First-principles data

- one added water molecule (whole or as two hydroxyls) in amorphous In-Zn oxide (In:Zn = 1:2), mean over sites beside voids: r²SCAN (remark: a learned potential made the glass; not checked against measurements, and a related check on crystals missed) energy of two hydroxyls relative to the intact molecule -0.66 eV
- single absorbed water molecule in amorphous InGaZnO4 (as H2O or 2 OH), at a site beside a void where it rests at charge 0 as two hydroxyls, with O bonded to Zn at 2.01 Å, Zn at 2.06 Å, In at 2.20 Å, and O bonded to Ga at 2.02 Å, In at 2.12 Å: DD-PBE0 (remark: a learned potential made the glass; not checked against measurements, and a related check on crystals missed; one site in one model) energy of two hydroxyls relative to the intact molecule -0.17 eV